Computed values

formula  space group  theory  remark  net spin moment [μB/atom]
Ga₅CoSc  P4/mmm  DFT-r2SCAN  -  0.0
Al₂HgMg₄Se₈  P2  DFT-r2SCAN  -  0.0
AlLaN₂  I4̄2d  r²SCAN+D4  -  0.0
BaPt  Fm-3m  DFT-r2SCAN  -  0.0
wolframite-type MoNiO₄  -  DFT-r2SCAN  -  0.0
Zn₈Ta₇O₂₄(HCO₃)  Pm  r²SCANh  -  0.0
ZnGe₂S₃  Amm2  DFT-r2SCAN  -  0.0
Hf₂O₂N  Immm  r²SCAN+D4  -  0.0
Mo₃MgS₄  P1̄  r²SCAN+rVV10  -  0.0
Al₇Au₃Ca  R3̄c  DFT-r2SCAN  -  0.0
TiPb₃O₆  R3  DFT-HSE06  -  0.0
Li5Sr3CuSi3O12  P21  DFT-r2SCAN  -  0.0
L12 Pt3Pb  Pm-3m  DFT-r2SCAN  -  0.0
NaCu6O8  Fm-3m  r²SCAN+U  -  0.2
PdPt3Pb4  P21/m  DFT-r2SCAN  -  0.0
Al2S3  R32  vdW-DF3-opt2  -  0.0
MoSc₇Br₁₂  R3̄  r²SCAN+rVV10  the magnetic order is undecided  0.0
Zr5Pt2In4  Pnnm  DFT-r2SCAN  -  0.0
ZnCu₅Pd₄  R3m  DFT-r2SCAN  -  0.0
NaIn7Sb7  P3m1  r²SCAN+rVV10  -  0.0
Ti5Si2N8  P-3m1  DFT-r2SCAN  -  0.0
Al₇TlP₈S₃₂  P2  HSE06+D3  -  0.0
Hg₄Hf₃C₂  P3̄m1  DFT-r2SCAN  -  0.0
ZrHfTeSe₃  C2/m  DFT-HSE06  -  0.0
InBiLa₂N₂  R3m  DFT-HSE06  -  0.0
Ag₂Th₅Sb  I4/mcm  r²SCAN+rVV10  -  0.0
Sc5Mg2Hf2Ga4B16  P-6m2  DFT-r2SCAN  -  0.0
Ir₃Pd₂Hg₃Te₆  Cmcm  DFT-r2SCAN  -  0.0
Bi₄CoMn₄  C2/m  DFT-r2SCAN  -  1.8
Cu₂Pd₅RuSc₈  P4/nmm  DFT-r2SCAN  the magnetic order is undecided  0.0
Al₄Ba  Cmcm  DFT-r2SCAN  -  0.0
BeMg₂O₃  C2/c  DFT-HSE06  -  0.0